We ran ωB97M-V//r2SCAN+rVV10 on EtI adsorbed on amorphous HfO2 with 6.7 OH per nm² (coverage 0.84 per nm², intact) (remark: not checked against measurements; one small patch, and a learned potential made the glass) and found that its E_ad (negative values indicate attraction to the surface) is -0.93 eV.
We ran RPA@PBEsol//r2SCAN+rVV10 on GaMe3 adsorbed on α-cristobalite SiO2(101) with 2.4 OSiMe3 and 2.4 OH per nm² (coverage 0.61 per nm², intact) (remark: not checked against measurements; distant slab atoms move, so it may depend on the cell's size; one of several forms of this termination) and found that its E_ad (negative values indicate attraction to the surface) is -0.36 eV.
When H2O on the (10-15) surface of ruthenium precovered with 13.3 oxygen atoms per nm² (1.35 nm² cell) is calculated with r2SCAN+rVV10//rev-vdW-DF2 (remark: the same calculation in rev-vdW-DF2 missed its lab check on clean surfaces; the layer rearranges into a higher form than its reference, and a lower one may exist; the search may have missed a lower arrangement of the layer), the adsorption energy, with more negative values meaning stronger binding is -0.89 eV and the ΔΔE_ads vs. clean surface (positive = weaker binding) is 0.11 eV.
When H2 adsorbed on the Rh(211) surface is calculated with RPBE//rev-vdW-DF2 (remark: the same calculation in rev-vdW-DF2 missed its lab check), the adsorption energy, with more negative values meaning stronger binding is -0.38 eV.
We ran HSE06-D3//r2SCAN+rVV10 on NMe3 adsorbed on bare Cu2O(111) (coverage 0.81 per nm², intact) and found that its E_ad (negative values indicate attraction to the surface) is -1.91 eV.
We ran rev-vdW-DF2 on adsorbed AlH2(CH3) on Al/Ni-terminated NiAl(110) (remark: this method missed its lab check) and found that its adsorption energy, with more negative values meaning stronger binding is -2.17 eV and its ΔE_f (vs. Al(s), CH4(g), H2(g)) is -0.58 eV.
We ran r2SCAN+rVV10 on CH3F adsorbate on a bare silicon (100) substrate, p(2×2) buckled-dimer surface (coverage 0.85 per nm², intact) (remark: this method missed its lab check) and found that its E_ad (negative values indicate attraction to the surface) is -0.50 eV.
We ran HSE06-D3//r2SCAN+rVV10 on 1-dimethylamino-2-methyl-2-propanol adsorbed on hydroxylated α-Al2O3(0001), with 15.3 bridging OH per nm² (coverage 0.73 per nm², intact) (remark: not checked against measurements) and found that its E_ad (negative values indicate attraction to the surface) is -1.12 eV.
When HfCp(NMe2)3 adsorbed on TiN(111), with a full layer of O in the places of the next N, and H on one O in three (coverage 0.62 per nm², intact) is calculated with vdW-DF2 (remark: not checked against measurements; an idealized termination; at best metastable, as a reacted form is lower in r2SCAN+rVV10), the E_ad (negative values indicate attraction to the surface) is -1.05 eV.
We ran RPBE-D3//r2SCAN+rVV10 on RuCpEt(CO)2 adsorbed on amorphous Si3N4 with 4.3 NH2 and 4.3 NH per nm² (coverage 0.86 per nm², intact) (remark: not checked against measurements; one small patch, and a learned potential made the glass; the surface is metastable, as it has a lower form; at best metastable, as a reacted form is lower in r2SCAN+rVV10) and found that its E_ad (negative values indicate attraction to the surface) is -0.81 eV.
When cyclo-CH2CH2CH2CH2CH2/RhAl(110) (Al/Rh termination) is calculated with r2SCAN+rVV10//rev-vdW-DF2 (remark: the same calculation in rev-vdW-DF2 missed its lab check), the adsorption energy, with more negative values meaning stronger binding is -0.70 eV and the formation energy with CH4(g) and H2(g) as reference states is 3.23 eV.
When BuSH adsorbed on bare CoSi2(111), ending in a Si-Co-Si trilayer (coverage 0.91 per nm², intact) is calculated with vdW-DF2 (remark: not checked against measurements), the E_ad (negative values indicate attraction to the surface) is -0.49 eV.
When HCOOH adsorbed on diamond(100)-(2×1) with one H on each dimer atom (coverage 0.99 per nm², intact) is calculated with rev-vdW-DF2//r2SCAN+rVV10 (remark: not checked against measurements), the E_ad (negative values indicate attraction to the surface) is -0.20 eV.
When atomic H adsorbed on Ge(100)-(2×1), with one OH and one H on each dimer, and every OH on the same side of the row (coverage 0.78 per nm²) is calculated with r2SCAN+rVV10 (remark: not checked against measurements; at best metastable, as a reacted form is lower in r2SCAN+rVV10; a bond of the surface opens), the E_ad (negative values indicate attraction to the surface) is -1.50 eV and the energy of adsorption from half an isolated H2 molecule is 0.83 eV.
We ran r2SCAN+rVV10 in VASP on CO adsorbed on bare monoclinic ZrO2(-111) (coverage 0.75 per nm², intact) and found that its E_ad (negative values indicate attraction to the surface) is -0.57 eV.
When F adatom on Ir(111) already carrying 3.9 C atoms/nm² (1.03 nm² cell) is calculated with r2SCAN+rVV10//rev-vdW-DF2 (remark: the same calculation in rev-vdW-DF2 missed its lab check on clean surfaces; the search may have missed a lower arrangement of the layer), the adsorption energy, with more negative values meaning stronger binding is -3.47 eV and the ΔΔE_ads vs. clean surface (positive = weaker binding) is 0.04 eV.
We ran optB88-vdW//rev-vdW-DF2 on CH3CHCHC(CH3)O surface species on a RuAl(100) slab with aluminum termination (remark: the same calculation in rev-vdW-DF2 missed its lab check) and found that its adsorption energy, with more negative values meaning stronger binding is -2.83 eV and its E_f [CH4(g)/H2O(g)/H2(g) reference] is 2.48 eV.
When adsorbed N2H4 on a hydroxylated wurtzite ZnO(10-10) slab with 3.0 terminal OH, 3.0 bridging OH and 3.0 H2O per square nanometre (coverage 0.75 per nm², intact) is calculated with r2SCAN+rVV10 (remark: not checked against measurements), the E_ad (negative values indicate attraction to the surface) is -0.80 eV.
When atomic Cl/Al(111), clean surface (coverage 0.91 per nm²) is calculated with rev-vdW-DF2 (remark: the same calculation in r2SCAN+rVV10 missed its lab check), the E_ad (negative values indicate attraction to the surface) is -3.66 eV and the energy of adsorption from half an isolated Cl2 molecule is -2.24 eV.
We ran ωB97M-V//r2SCAN+rVV10 on adsorbed HCOOH on the Si0.5Ge0.5(100)-2×1 surface with singly H-terminated dimers (one H per dimer atom) (coverage 0.82 per nm², intact) (remark: not checked against measurements; one random arrangement of the alloy; at best metastable, as a reacted form is lower in r2SCAN+rVV10) and found that its E_ad (negative values indicate attraction to the surface) is -0.37 eV.
We ran r2SCAN+rVV10 on phenol adsorbed on bare cubic TaN(100), distorted (coverage 0.65 per nm², intact) (remark: this method missed its lab check; the thin slab distorts; the surface is metastable, as it has a lower form) and found that its E_ad (negative values indicate attraction to the surface) is -2.19 eV.
When MoOBr2 adsorbed on Si-terminated Mo5Si3(110) is calculated with r2SCAN+rVV10//rev-vdW-DF2 (remark: the same calculation in rev-vdW-DF2 missed its lab check), the adsorption energy, with more negative values meaning stronger binding is -4.46 eV and the E_f (vs. Mo(s), HBr(g), H2O(g), H2(g)) is -3.67 eV.
We ran HSE06-D3//r2SCAN+rVV10 on pyridine adsorbed on fluorinated anatase TiO2(101), with 5.2 terminal F and 5.2 bridging F per nm² (coverage 0.86 per nm², intact) (remark: not checked against measurements) and found that its E_ad (negative values indicate attraction to the surface) is -0.72 eV.
When HCl on Al-terminated gamma-TiAl(110) is calculated with r2SCAN+rVV10//rev-vdW-DF2 (remark: the same calculation in rev-vdW-DF2 missed its lab check; the slab's lower magnetic state isn't used), the adsorption energy, with more negative values meaning stronger binding is -0.24 eV.
We ran HSE06-D3//r2SCAN+rVV10 on SF4(ads) on freestanding ML-MoS2 (coverage 0.72 per nm², intact) (remark: not checked against measurements) and found that its E_ad (negative values indicate attraction to the surface) is -0.34 eV.
We ran HSE06-D3//r2SCAN+rVV10 on AsH3 adsorbed on bare bixbyite Y2O3(111) (coverage 0.52 per nm², intact) (remark: not checked against measurements; at best metastable, as a reacted form is lower in r2SCAN+rVV10) and found that its E_ad (negative values indicate attraction to the surface) is -0.70 eV.
We ran HSE06-D3//r2SCAN+rVV10 on SiH(NMe2)3 adsorbed on AlN(0001), with NH2 on three in four of the top Al atoms and NH3 on the rest (coverage 1.00 per nm², intact) (remark: not checked against measurements; the slab has an unscreened polarization field) and found that its E_ad (negative values indicate attraction to the surface) is -0.69 eV.
When F adatom on Mo(110) already carrying 6.2 O atoms/nm² (1.12 nm² cell) is calculated with RPBE//rev-vdW-DF2 (remark: the same calculation in rev-vdW-DF2 missed its lab check on clean surfaces), the adsorption energy, with more negative values meaning stronger binding is -4.55 eV and the ΔΔE_ads vs. clean surface (positive = weaker binding) is 0.06 eV.
When CH2CHCHCH2 adsorbed on Si-terminated tetragonal MoSi2(112) is calculated with rev-vdW-DF2 (remark: this method missed its lab check), the adsorption energy, with more negative values meaning stronger binding is -2.27 eV and the formation energy with CH4(g) and H2(g) as reference states is 2.50 eV.
We ran r2SCAN+rVV10 on TiCl4 on the bare gold (111) surface (coverage 0.86 per nm², intact) (remark: this method missed its lab check; the real surface's reconstruction is left out) and found that its E_ad (negative values indicate attraction to the surface) is -0.68 eV.
We ran RPBE-D3//r2SCAN+rVV10 on Ru(EtCp)2 adsorbed on hydroxylated rutile SnO2(110), with 4.7 terminal OH and 4.7 bridging OH per nm² (coverage 0.78 per nm², intact) (remark: not checked against measurements; the gap nearly closes, so it's sensitive to the cell and method; depends on the slab's thickness) and found that its E_ad (negative values indicate attraction to the surface) is -0.82 eV.
We ran ωB97M-V//r2SCAN+rVV10 on CH4 adsorbed on fluorinated bixbyite In2O3(111), with 3.4 bridging F per nm² (coverage 0.56 per nm², intact) (remark: not checked against measurements) and found that its E_ad (negative values indicate attraction to the surface) is -0.31 eV.